Calculations on Sr2ZrRuO6 (space group P4/mmm) (at 4 GPa) with PET-OMat-S (machine-learned potential) yield a V/N of 13.2 Å3/atom.
Calculations on TiMoN2 (space group P-3m1) with GGA-PBE yield a V/N of 9.9 Å3/atom.